{"compound": "Al2GeSe", "space_group": "I-42d", "system": "carriers: holes, per-atom: 0.1", "method": "PBEsol", "SC transition temperature (hole-doped, 0.1 h⁺/atom) [K]": 13.5, "superconducting critical temperature T_c at a hole doping of 0.1 per atom (anisotropic theory) [K]": 14.5, "e-ph coupling parameter with 0.1 electrons removed per atom": 1.48, "logarithmic average phonon frequency ω_log at 0.1 holes per atom [meV]": 9.5}
{"compound": "AgZnInTe3", "space_group": "Cm", "system": "carriers: holes, per-atom: 0.1", "method": "PBEsol", "SC transition temperature (hole-doped, 0.1 h⁺/atom) [K]": 0.0, "superconducting critical temperature T_c at a hole doping of 0.1 per atom (anisotropic theory) [K]": 0.0, "e-ph coupling parameter with 0.1 electrons removed per atom": 0.23, "logarithmic average phonon frequency ω_log at 0.1 holes per atom [meV]": 6.3}
{"compound": "monoclinic Ag2Ga2SeS3", "space_group": "C2", "system": "carriers: holes, per-atom: 0.1", "method": "PBEsol", "SC transition temperature (hole-doped, 0.1 h⁺/atom) [K]": 0.2, "superconducting critical temperature T_c at a hole doping of 0.1 per atom (anisotropic theory) [K]": 0.3, "e-ph coupling parameter with 0.1 electrons removed per atom": 0.36, "logarithmic average phonon frequency ω_log at 0.1 holes per atom [meV]": 11.2}
{"compound": "monoclinic Ga2AlAsTe3", "space_group": "Cm", "system": "carriers: holes, per-atom: 0.1", "method": "PBEsol", "SC transition temperature (hole-doped, 0.1 h⁺/atom) [K]": 5.0, "superconducting critical temperature T_c at a hole doping of 0.1 per atom (anisotropic theory) [K]": 5.6, "e-ph coupling parameter with 0.1 electrons removed per atom": 0.95, "logarithmic average phonon frequency ω_log at 0.1 holes per atom [meV]": 7.0}